DFT results

Q: What does HSE give for orthorhombic zinc silicon nitride (Pna2<sub>1</sub>)?
A: The minimum direct CB1–CB2 splitting near the CBM (HSE06, up to 5 eV) is 1.92 eV.

Q: What does HSE give for monoclinic Bi<sub>2</sub>Ge<sub>2</sub>O<sub>7</sub> (C2/m)?
A: The minimum direct CB1–CB2 splitting near the CBM (HSE06, up to 5 eV) is 1.55 eV.

Q: What does HSE give for LiNbO3-type ZnTiO3 (R3c)?
A: The minimum direct CB1–CB2 splitting near the CBM (HSE06, up to 5 eV) is 0.00 eV.

Q: What does HSE give for HoSc(BO3)2 (R-3) (remark: without spin-orbit coupling)?
A: The minimum direct CB1–CB2 splitting near the CBM (HSE06, up to 5 eV) is 0.38 eV.